Task: estimate the r2SCAN+rVV10 result for Sm:HfO₂ in the antipolar Pbca phase, 6.25 cation% Sm, with compensating V_O on 1.56% of O sites (fully relaxed, single Hf₃₀Sm₂O₆₃ SQS).
Answer: mean Bader charge of Sm 2.21 e, mean Bader charge of Hf 2.73 e and mean Bader charge of O -1.37 e

Q: What does r2SCAN+rVV10 give for the tetragonal (P42/nmc) phase of ZrO₂ doped with Sm on 18.8% of cation sites, with 4.69% of the O sites vacant for charge compensation (fully relaxed, single Zr₂₆Sm₆O₆₁ SQS) (remark: the tetragonal cell is distorted, and is tetragonal only on average; nearer to cubic than to tetragonal)?
A: The mean Bader charge of Sm is 2.21 e, the mean Bader charge of Zr is 2.69 e and the mean Bader charge of O is -1.36 e.